Computed values

Compound, Symmetry, Case, Functional, Remark, Result
quadruple perovskite CaCu3Mn4O12, Im-3, "(310) surface, ending in Cu (out of Cu2Mn2) over 3 O, from the bulk band edges", HSE06, -, ionization potential 6.43 eV
MoZnBa2O6, Fm-3m, point defect Co_Zn, DD-RSH-CAM, further charges may be stable, transition level above valence band (+3/+1) 1.13 eV; transition level below conduction band (+3/+1) 3.38 eV; transition level above valence band (+1/0) 2.24 eV; transition level below conduction band (+1/0) 2.27 eV; transition level above valence band (0/-1) 4.17 eV; transition level below conduction band (0/-1) 0.34 eV
BeMgSi2P4, I-4, point defect Li_Mg, r2SCAN with HSE06 band edges, further charges may be stable, unpaired electrons (charge 0) 1; unpaired electrons (charge -1) 0.00
In4CdAs4S, R3m, -, r2SCAN+rVV10 with HSE06 band edges, -, p type limit above valence band -0.01 eV; n type limit below conduction band -0.58 eV
GaCdPS(11-20), R3m, terminated by GaCdPS over GaCdPS, r²SCAN, -, outer atoms move out from slab middle (Cd) -0.30 Å; outer atoms move out from slab middle (Ga) -0.52 Å; outer atoms move out from slab middle (P) 0.11 Å; outer atoms move out from slab middle (S) 0.27 Å
ZnMgSe2, Cm, "point defect V_Zn^×, site 2a at 0.75 0 0.25, Zn-rich", r2SCAN+rVV10, -, formation energy 4.12 eV
In1.792Al0.208O3, R-3c, random alloy, HSE06, -, calculated band gap with spin-orbit coupling 2.83 eV
Ba3BO3As, P63/mmc, point defect C_As, r2SCAN with HSE06 band edges, -, unpaired electrons (charge +2) 3; unpaired electrons (charge +1) 2; unpaired electrons (charge 0) 1; unpaired electrons (charge -1) 0.00